Computed values

At the r²SCAN level, GdRuSi (space group P4/nmm) shows a real part ε1 of the complex permittivity for 633 nm light of 4.8 and an imaginary part of the dielectric function at 633 nm of 15.
At the r²SCAN level, Zr3NbO (space group Pm-3m) shows a mean Zr Bader volume of 17.4 Å^3, a mean Nb Bader volume of 28.2 Å^3 and a mean O Bader volume of 10.1 Å^3.
According to r2SCAN+rVV10, C10H17ON (space group P1) has a valence-band separation Ev1 − Ev2 of 0.79 eV.
According to r²SCAN, Al16Si2B6O37 (space group C2/m) has a nearest-neighbour B–O distance of 1.35 Å, a nearest-neighbour Si–O distance of 1.61 Å and a nearest-neighbour Al–O distance of 1.73 Å.